Ni₂VSe₄ in C2/m; DFT-r2SCAN; average volume per atom 18.0 Å³/atom
Ta₃FeRu₂ in Cmmm; DFT-r2SCAN; formation energy -0.30 eV per atom
Y₃Pt₂Ga₄ in C2/m; DFT-r2SCAN; shortest Pt–Ga distance 2.56 angstrom; shortest Y–Pt distance 2.93 angstrom; shortest Y–Ga distance 2.95 angstrom
Cs2IrH4F10 in P21/c; DFT-r2SCAN; onset of opposite-spin states below the top of the valence band 0.26 eV; E_CBM(opposite spin) − E_CBM 2.43 eV
Cu₆Zn₈Ge in R3̄; DFT-r2SCAN; Cu 3d partial density of states at the Fermi level per eV per Cu atom 0.068; Zn 3d partial density of states at the Fermi level per eV per Zn atom 0.006; Ge 4s partial density of states at the Fermi level per eV per Ge atom 0.051; Ge 4p partial density of states at the Fermi level per eV per Ge atom 0.36
VNiGa in P63/mmc; DFT-r2SCAN; theoretical energy gap 0.00 eV
Sr₃ZrV₂O₉ in C2; r2SCAN+U shifted to the HSE06 gap; index of refraction at 22° to the a-axis for a wavelength of 589 nm 2.29; refractive index along the b axis at 589 nm 2.36; refractive index at 23° from [001] at a wavelength of 589 nm 2.39
LaAu2Zn in Pnma; DFT-r2SCAN; formation energy -0.71 eV per atom